PBEsol gives the (101) facet of tetragonal Rb2TeO2F4 (I4/m, #87) (slab thickness = 5.1 Å) a surface energy γ of 0.10 J m-2.
SevenNet-l3i5 (machine-learned potential) gives the (110) surface of MgLa2Al (Fm-3m) (8.1 Å film) a surface energy γ of 0.57 J m-2.
HSE06 predicts that the (100) facet of orthorhombic intermetallic BaMgAuGa2 (Imm2, #44) (slab thickness = 8.9 Å) (remark: doubtful: it includes the strain energy of another functional's geometry) has a surface energy γ of 0.84 J m-2.
PET-OMat-S (machine-learned potential) predicts that the (100) facet of tetragonal intermetallic Ni2AuIn2 (P4/mbm, #127) (slab thickness = 6.9 Å) has a surface energy γ of 1.25 J m-2.
vdW-DF3-opt1 gives the (11-20) facet of hexagonal Hf4AlC2Se (P-6m2, #187) (slab thickness = 8.3 Å) (remark: doubtful: it includes the strain energy of another functional's geometry) a surface energy γ of 2.40 J m-2.
PBEsol predicts that the (100) surface of GaAl4N2P3 (I-4m2) (5.4 Å film) has a surface energy γ of 1.10 J m-2.
MACE-MPA-0 (machine-learned potential) predicts that the (110) facet of tetragonal HfTaC2 (hafnium tantalum carbide) (P4/nmm, #129) (slab thickness = 6.8 Å) has a surface energy γ of 1.95 J m-2.
LDA predicts that the (100) surface of ZrNb2N (P4/nmm) (8.2 Å film) (remark: doubtful: it includes the strain energy of another functional's geometry) has a surface energy γ of 2.66 J m-2.
PET-OMAD-S (machine-learned potential) predicts that the (001) facet of orthorhombic intermetallic TiPt (Pnma, #62) (slab thickness = 10.9 Å) has a surface energy γ of 2.08 J m-2.
r2SCAN gives the (111) facet of cubic Tl2PtCl6 (thallium platinum chloride) (Fm-3m, #225) (slab thickness = 16.8 Å) a surface energy γ of 0.09 J m-2.
PBEsol predicts that the (10-10) facet of hexagonal intermetallic MoCo5 (P-62m, #189) (slab thickness = 3.8 Å) has a surface energy γ of 3.26 J m-2.
HSE12 gives the (110) facet of tetragonal intermetallic WAgCu (I4mm, #107) (slab thickness = 13.5 Å) (remark: doubtful: it includes the strain energy of another functional's geometry) a surface energy γ of 1.88 J m-2.
MACE-MPA-0 (machine-learned potential) gives the (100) facet of tetragonal intermetallic Ca6ZnGa (I4/mmm, #139) (slab thickness = 10.5 Å) a surface energy γ of 0.51 J m-2.
PBEsol gives the (001) facet of monoclinic SrRh2As2 (strontium rhodium arsenide) (P21/c, #14) (slab thickness = 12.6 Å) a surface energy γ of 1.00 J m-2.
PBEsol gives the (001) facet of monoclinic Sc2Mo2C3 (scandium molybdenum carbide) (C2/m, #12) (slab thickness = 10.3 Å) a surface energy γ of 2.20 J m-2.
r2SCAN predicts that the (100) facet of tetragonal CdHg4Te5 (cadmium mercury telluride) (I-4m2, #119) (slab thickness = 4.6 Å) has a surface energy γ of 0.15 J m-2.
BEEF-vdW predicts that the (101) surface of Mn2FeB2 (P4/mbm) (9.0 Å film) (remark: doubtful: it includes the strain energy of another functional's geometry) has a surface energy γ of 3.14 J m-2.
PBEsol+D3(BJ) predicts that the (100) facet of monoclinic SrTeF6 (C2/m, #12) (slab thickness = 8.9 Å) (remark: doubtful: it includes the strain energy of another functional's geometry) has a surface energy γ of 0.23 J m-2.
rev-vdW-DF2 predicts that the (11-20) facet of trigonal BaSbAs (P3m1, #156) (slab thickness = 12.0 Å) (remark: doubtful: it includes the strain energy of another functional's geometry) has a surface energy γ of 0.41 J m-2.
HSE06 predicts that the (100) facet of monoclinic K2Sn3Te5 (potassium tin telluride) (C2/m, #12) (slab thickness = 13.6 Å) has a surface energy γ of 0.09 J m-2.
PBEsol gives the (100) facet of tetragonal Nb2Si (niobium silicide) (I4/mcm, #140) (slab thickness = 6.1 Å) a surface energy γ of 3.22 J m-2.
SG4 predicts that the (10-11) facet of hexagonal intermetallic ScTi3In3 (P63/m, #176) (slab thickness = 7.8 Å) (remark: doubtful: it includes the strain energy of another functional's geometry) has a surface energy γ of 1.56 J m-2.
HISS predicts that the (010) facet of monoclinic K2Cd3SnP4 (potassium cadmium tin phosphide) (Cm, #8) (slab thickness = 8.6 Å) (remark: doubtful: it includes the strain energy of another functional's geometry) has a surface energy γ of 0.51 J m-2.
r2SCAN gives the (10-10) facet of rhombohedral intermetallic La4AgZn2Al (R-3m, #166) (slab thickness = 6.1 Å) a surface energy γ of 0.92 J m-2.